DFT results

Compound & Space group & Case & Method & Result \\
\hline
Hg$_{3}$ZnS$_{2}$Se$_{2}$ & Cmm2 & - & PBEsol & reflectance at 589 nm 33.24 %; refractive index at 589 nm 3.414; refractive index at 193 nm 2.253; extinction coefficient at 193 nm 1.594 \\
LaPt$_{4}$In & Cmmm & - & PBEsol & reflectance at 589 nm 61.73 %; refractive index at 589 nm 2.721; extinction coefficient at 589 nm 3.820; refractive index at 193 nm 1.590; extinction coefficient at 193 nm 1.565 \\
Cu$_{4}$Al$_{3}$Sn$_{3}$ & P3m1 & - & r2SCAN & reflectance at 589 nm 68.72 %; refractive index at 589 nm 3.068; extinction coefficient at 589 nm 4.763; refractive index at 193 nm 0.690; extinction coefficient at 193 nm 2.079 \\
Ni$_{2}$CuSn & Amm2 & - & r2SCAN & reflectance at 589 nm 53.12 %; refractive index at 589 nm 2.191; extinction coefficient at 589 nm 2.917; refractive index at 193 nm 1.603; extinction coefficient at 193 nm 2.094 \\
Ti$_{2}$TaVN$_{2}$ & P4mm & - & r2SCAN & reflectance at 589 nm 53.62 %; refractive index at 589 nm 2.839; refractive index at 193 nm 1.670 \\
Ru$_{2}$BiO$_{6}$ & P$\bar{3}$1m & +3% (0001) biaxial strain & LAK & reflectance at 589 nm 19.06 %; refractive index at 589 nm 2.179; extinction coefficient at 589 nm 0.814; refractive index at 193 nm 2.012; extinction coefficient at 193 nm 1.734 \\
Ni$_{5}$Al$_{6}$ & Immm & - & PBEsol & reflectance at 589 nm 42.05 %; refractive index at 589 nm 2.595; extinction coefficient at 589 nm 2.234; refractive index at 193 nm 1.416; extinction coefficient at 193 nm 2.436 \\
Na2Zn2GeSn & P-6m2 & - & AM05 & reflectance at 589 nm 44.75 %; refractive index at 589 nm 3.797; extinction coefficient at 589 nm 2.117; refractive index at 193 nm 0.513; extinction coefficient at 193 nm 1.771 \\